Simulation summary

Formula  Space group  Method  Remark  Magnetic moment [μB/atom]
NaMnO2  C2/c  r2SCANh  -  0.00
tungsten pentoxide  C2/c  r2SCAN+U  -  0.00
CaMnF5  Immm  r2SCAN+U  the magnetic order is undecided  0.57
Mn2Hg15S3  P-6m2  GGA-PBEsol  the magnetic order is undecided  0.19
CeYNi₂P₂ (cerium yttrium nickel phosphide)  P3̄m1  r²SCAN  -  0.15
NH₃SO₂  C2  r2SCAN+D4  -  0.00
CsTi2Po2O  P4/mmm  r²SCAN  -  0.00
KBeNbO₄ (potassium beryllium niobium oxide)  P6₃  r2SCANh  -  0.00